{"formula": "B5N3P2", "sg": "Imm2, orthorhombic", "case": "Zn incorporated on the B sublattice (next to 4 N), 1 in 35", "xc": "AM05", "remark": "doubtful: it includes the strain energy of another functional's geometry", "substitutional energy [eV]": 1.05}